Compound & Space group & Case & Method & Remark & Ionization energy [eV] \\
\hline
monoclinic ordered Ga$_{0.8}$Al$_{0.2}$As(010) surface & Cm & 8.1 Å thick film & r2SCAN+D3(BJ) & - & 5.34 \\
tetragonal rubidium calcium chloride (RbCaCl$_{3}$) & I4/mcm & (100)-oriented surface, 7.4 Å thick film & DFT (PBEsol) & - & 7.05 \\
trigonal lithium lanthanum arsenide (Li$_{3}$LaAs$_{2}$) & P$\bar{3}$m1 & (10$\bar{1}$0)-oriented surface, 7.5 Å thick film & HSE12s & - & 4.02 \\
orthorhombic CdZnSSe(100) surface & Pmn2$_{1}$ & 8.1 Å thick film & HSE06 hybrid DFT & - & 6.58 \\
monoclinic calcium aluminum tantalum oxide (Ca$_{2}$AlTaO$_{6}$) & P2$_{1}$/c & (010)-oriented surface, 8.1 Å thick film & r2SCAN meta-GGA & - & 6.11 \\
cubic BaF2 & Fm-3m & (110) surface, 8.7 Å film & HSE06 hybrid DFT & - & 7.89 \\
SiGeO4 & Cmmm & (010) surface, 6.1 Å film & r2SCAN+rVV10 & - & 8.38 \\
monoclinic CsSnFBr$_{2}$(010) surface & P2$_{1}$/m & 8.7 Å thick film & HSE06 hybrid DFT & doubtful: the cells may differ in a second way, such as a distortion that only some of them made, so their differences needn't come from the stated change & 6.15 \\
tetragonal ordered Mg$_{0.5}$Hg$_{0.5}$Te(110) surface & I$\bar{4}$2d & 13.7 Å thick film & DFT (PBEsol) & - & 5.36 \\
ordered ReS0.5Se0.5Te & - & free-standing 2D crystal & HISS & doubtful: the cell isn't fully relaxed & 5.68 \\
orthorhombic ordered AlP$_{0.5}$As$_{0.5}$(100) surface & Pmn2$_{1}$ & 5.9 Å thick film & HSE06 hybrid DFT & - & 6.12 \\
trigonal ordered In$_{0.5}$Ga$_{0.5}$Se & P3m1 & atomically thin sheet, 1 layer thick & HSE06@PBE & doubtful & 6.25 \\